Calculated properties

At the HSE06 level, anti-ThCr2Si2-type Gd2BiO2 shows a net magnetic moment of 2.76 μB/atom.